When Pt₂NiIrSc₂ [C2/m] is calculated with DFT-PBEsol (remark: doubtful: the cell and its end members may not have kept one structure), the energy of mixing from Sc2IrNi3 and Sc2IrPt3 in the R-3m structure is -60.19 meV/atom.